DFT results

Within vdW-DF3-opt2, Zr2Si (I4/mcm) is found to have a DOS within ~0.4 eV of EF of 0.619 states/eV per atom. Within DFT (r2SCAN), InAl5Mn2Ba2 (I4/mmm) is found to have an isotropic shear modulus μ (Hill approximation) of 47.36 GPa, an aggregate Young's modulus Y (VRH) of 115.5 GPa, an alloy formation enthalpy from the Pm-3m parent compounds BaMnAl3 and BaMnIn3 of 32.70 meV/atom, a VRH Poisson's ratio of 0.220, a polycrystalline longitudinal elastic wave velocity vl of 5.290 km s⁻¹ and an aggregate shear-wave velocity VS of 3.170 km s⁻¹.